Crystal, Symmetry, Case, Method, Result, expt.
Cr3Si-type PtV3, -, -, HSE12, electronic density of states near the Fermi level (within about 0.4 eV) 0.676 states/eV per atom, -
PdPtTe2, "P-3m1, #164", 1 + 1 superlattice, DFT (LDA), electronic density of states near the Fermi level (within about 0.4 eV) 0.522 states/eV per atom, -
Ag3HgMg2, "P-3m1, #164", -, DFT (LDA), electronic density of states near the Fermi level (within about 0.4 eV) 0.263 states/eV per atom, -
CoRhW2, "P4/mmm, #123", -, DFT-HSE06, electronic density of states near the Fermi level (within about 0.4 eV) 0.408 states/eV per atom, -
Ga, "Cmcm, #63", -, WC, electronic density of states near the Fermi level (within about 0.4 eV) 0.356 states/eV per atom, -
As2CuNa2Ni, "P-6m2, #187", -, OFR2, electronic density of states near the Fermi level (within about 0.4 eV) 0.601 states/eV per atom, -
MoPt2-type VPt2, Immm, -, vdW-DF3-opt2, electronic density of states near the Fermi level (within about 0.4 eV) 0.731 states/eV per atom, -
Hf3GeN, Cmcm, -, DFT-PBEsol, electronic density of states near the Fermi level (within about 0.4 eV) 0.400 states/eV per atom, -
HgPRu2, "Cmcm, #63", -, DFT-PBEsol, electronic density of states near the Fermi level (within about 0.4 eV) 0.691 states/eV per atom, -
Li4CaPbP2H2, Amm2, 1 + 1 superlattice, SCAN, electronic density of states near the Fermi level (within about 0.4 eV) 0.077 states/eV per atom, -
WAl5, P6322, -, AM05, electronic density of states near the Fermi level (within about 0.4 eV) 0.185 states/eV per atom, -
Cu3Ir2Ru3, "P-6m2, #187", 1 + 1 superlattice, OFR2, electronic density of states near the Fermi level (within about 0.4 eV) 1.225 states/eV per atom, -
Au2Ba2GaSn, "Pmc2_1, #26", 1 + 1 superlattice, DFT-PBEsol, electronic density of states near the Fermi level (within about 0.4 eV) 0.594 states/eV per atom, -
HfIrSi, "Pnma, #62", -, DFT-r2SCAN, electronic density of states near the Fermi level (within about 0.4 eV) 0.481 states/eV per atom, -
Li2Cd2Ag, P4/n, 2 + 2 superlattice, DFT-PBEsol, electronic density of states near the Fermi level (within about 0.4 eV) 0.289 states/eV per atom, -
D03 Fe3Ga, -, -, TASK, electronic density of states near the Fermi level (within about 0.4 eV) 0.670 states/eV per atom; spin polarization around the Fermi energy -57.87 %; maximum atom-resolved spin moment 2.677 μB, "ordered moment = 1.5 μB (for Fe, 298 K, site A)"
CdOSc2, "R-3m, #166", -, DFT-HSE06, electronic density of states near the Fermi level (within about 0.4 eV) 0.438 states/eV per atom, -
AgGaPd2, "P4/mmm, #123", -, SG4, electronic density of states near the Fermi level (within about 0.4 eV) 0.300 states/eV per atom, -
CoCuNiSi3, "R3m, #160", -, DFT-PBEsol, electronic density of states near the Fermi level (within about 0.4 eV) 0.456 states/eV per atom, -
AuIn, "Pnma, #62", -, DFT (LDA), electronic density of states near the Fermi level (within about 0.4 eV) 0.317 states/eV per atom, -
GaNb, "I4_1/amd, #141", -, DFT-r2SCAN, electronic density of states near the Fermi level (within about 0.4 eV) 0.320 states/eV per atom, -
MnCu4ZnGa2, P4/mmm, -, WC, electronic density of states near the Fermi level (within about 0.4 eV) 0.369 states/eV per atom; spin polarization around the Fermi energy -11.14 %; maximum atom-resolved spin moment 3.126 μB, -
Si2Zr, "Cmcm, #63", -, TASK, electronic density of states near the Fermi level (within about 0.4 eV) 0.223 states/eV per atom, -
HfSe2Te2Zr, "P3m1, #156", 1 + 1 superlattice, rev-vdW-DF2, electronic density of states near the Fermi level (within about 0.4 eV) 0.264 states/eV per atom, -